DFT results

Ba2ScAsO6 in Fm-3m
functional: GGA-PBEsol
Hill-averaged Poisson ratio: 0.233
longitudinal sound velocity vl (polycrystalline): 6.852 km/s
transverse sound velocity vt of the polycrystalline aggregate: 4.044 km/s
Debye temperature from elastic constants: 570.3 K

CaYIr4 intermetallic in F-43m
functional: HSE
Hill-averaged Poisson ratio: 0.313
longitudinal sound velocity vl (polycrystalline): 4.729 km/s
transverse sound velocity vt of the polycrystalline aggregate: 2.467 km/s
Debye temperature from elastic constants: 315.5 K

L12 TiIr3 in Pm-3m
functional: r²SCAN
Hill-averaged Poisson ratio: 0.261
longitudinal sound velocity vl (polycrystalline): 5.585 km/s
transverse sound velocity vt of the polycrystalline aggregate: 3.174 km/s
Debye temperature from elastic constants: 432.4 K

Ti3SnC (titanium tin carbide) in Pm-3m
functional: r²SCAN
Hill-averaged Poisson ratio: 0.436
longitudinal sound velocity vl (polycrystalline): 5.574 km/s
transverse sound velocity vt of the polycrystalline aggregate: 1.873 km/s
Debye temperature from elastic constants: 256.2 K

ZrPt4Sn intermetallic in F-43m
functional: HSE
Hill-averaged Poisson ratio: 0.368
longitudinal sound velocity vl (polycrystalline): 4.309 km/s
transverse sound velocity vt of the polycrystalline aggregate: 1.968 km/s
Debye temperature from elastic constants: 254.8 K

CdHf3N4 (cadmium hafnium nitride) in Pm-3m
functional: BEEF-vdW
Hill-averaged Poisson ratio: 0.252
longitudinal sound velocity vl (polycrystalline): 5.897 km/s
transverse sound velocity vt of the polycrystalline aggregate: 3.397 km/s
Debye temperature from elastic constants: 488.6 K

YGaF6 (yttrium gallium fluoride) in Fm-3m
functional: GGA-PBEsol
Hill-averaged Poisson ratio: 0.318
longitudinal sound velocity vl (polycrystalline): 6.580 km/s
transverse sound velocity vt of the polycrystalline aggregate: 3.397 km/s
Debye temperature from elastic constants: 443.4 K

Na3TeO4Cl in P-43m
functional: GGA-PBEsol
Hill-averaged Poisson ratio: 0.394
longitudinal sound velocity vl (polycrystalline): 3.793 km/s
transverse sound velocity vt of the polycrystalline aggregate: 1.585 km/s
Debye temperature from elastic constants: 204.8 K